compound  system  method  work function φ [eV]
hafnium vanadium selenide (Hf₃VSe₈)  substitutional arsenic on the selenium site (next to 3 Hf) in a sheet, 4.17% As doping  PBEsol  5.47